Computed values

- SrRuO(O2)2 (P4/mcc): r2SCAN+U ρ_calc 5.24 g/cm3, formation energy with respect to competing phases 56 meV atom⁻¹
- Mn2CaSi2 (I4/mmm): r2SCAN ρ_calc 3.89 g/cm3, formation energy with respect to competing phases -22 meV atom⁻¹, cohesive energy per atom 4.07 eV per atom, D(EF) 0.33 per eV per atom
- Ga2Ni3Ge (C2/m): r2SCAN volume 13.4 Å^3/atom
- CoFeNb2 (R-3m): r2SCAN formation energy per atom -0.05 eV per atom